Computed values

SCAN gives ordered SnS1.5Te0.25Se0.25 in R3m, no. 160 (remark: doubtful: it includes the strain energy of another functional's geometry) an energy of mixing from Sn2S3Se and Sn2S3Te in the R-3m structure of 4.188 meV/atom.